First-principles data

DFT (r2SCAN) run on SnRhFeHf in F-43m finished: occupation n_5s per Sn atom = 1.2, centre of gravity of the occupied Sn 5s states with respect to the Fermi energy = -8.78 eV, occupation n_5p per Sn atom = 3.0, centre of gravity of the occupied Sn 5p states with respect to the Fermi energy = -3.92 eV